At the DFT (r2SCAN) level, LaCmO3 [P3m1, no. 156] shows a ΔE_f of -3.59 eV atom⁻¹.
According to r2SCAN+U, Ba2FeO6Ta [P4/mmm, no. 123] has a ΔE_f of -2.96 eV atom⁻¹.
At the r2SCAN+rVV10 level, BaBiCl6K [Pc, no. 7] shows a ΔE_f of -2.02 eV atom⁻¹.
According to DFT (PBE), CoMn2Sn [Pmm2, no. 25] has a ΔE_f of 0.11 eV atom⁻¹.
According to DFT (r2SCAN), BiNaO6V2 [I4mm, no. 107] has a ΔE_f of -2.25 eV atom⁻¹.
At the HSEsol level, Cl4Cu2Pd [C2/m, no. 12] (no spin) shows a ΔE_f of -0.62 eV atom⁻¹.
According to HSE06+D3, monoclinic Bi5IO7 has a ΔE_f of -1.15 eV atom⁻¹.
At the r2SCAN+U level, Tl2FeVF6 [Immm] shows a ΔE_f of -2.46 eV atom⁻¹.